At the r2SCAN+U level, TiNbO$_{3}$ [No. 161] shows a formation energy per atom of -2.8 eV atom⁻¹.

According to DFT (PBE), TlAlTe$_{2}$ [No. 140] has a cell volume per atom of 32 Å³ per atom.

According to r2SCANh, InAlP2 [P1] has a cell volume per atom of 23 Å³ per atom.

At the DFT (r2SCAN) level, TiVIn$_{2}$ [No. 123] shows a site magnetic moment (max.) of 2.15 μB, a μ_0M_s of 0.00 T and an absolute DOS spin polarization at E$_{F}$ of 0.0 %.